Q: What does HSE06 give for Rb2LiVBr6 [C2/m]?
A: The calculated energy gap is 2.77 eV.